DFT results

Calculations on the reaction O-H* + SnMe(NMe2)3 → O-SnMe(NMe2)2* + HNMe2 (first ligand exchange) on hydroxylated β-Ga2O3(010) surface (5.8 terminal OH nm⁻², 5.8 bridging OH nm⁻²) (surface supercell of 1.37 nm²) with r2SCAN+rVV10 yield a length of the new Sn-O bond in the product of 2.26 Å.

Calculations on the reaction Hf-O-H* + Sn(NMe2)4 → Hf-O-Sn(NMe2)3* + HNMe2 (next cycle's ligand exchange; following O-H* + HfCl4 → O-HfCl3* + HCl and then O-HfCl3* + H2O → O-HfCl2(OH)* + HCl and then O-HfCl2(OH)* + H2O → O-HfCl(OH)2* + HCl and then O-HfCl(OH)2* + H2O → O-Hf(OH)3* + HCl; the grafted Hf is bonded to one O and one OH of the surface) on SiO2(101) surface (α-cristobalite) bearing 4.9 OH/nm² as single silanols (surface supercell of 1.63 nm²) with r2SCAN+rVV10 yield a length of the new Sn-O bond in the product of 2.04 Å.

With r2SCAN+rVV10, we obtain for the reaction O-H* + SnI4 → O-SnI3* + HI (first ligand exchange) on hydroxylated wurtzite ZnO(0001), with 5.6 bridging OH per nm² (1.08 nm² cell) (remark: the polar slab has an unscreened field) a length of the new Sn-O bond in the product of 1.90 Å.

With r2SCAN+rVV10, we obtain for the reaction O-H* + SnCl4 → O-SnCl3* + HCl on amorphous Si2N2O surface terminated with 1.7 NH2, 3.4 OH and 3.4 NH groups per nm² (supercell area of 1.18 nm²) (remark: its edge-sharing tetrahedra may be unusually reactive; one patch of a glass that a learned potential made; the slab has a lower form) a length of the new Sn-O bond in the product of 1.96 Å.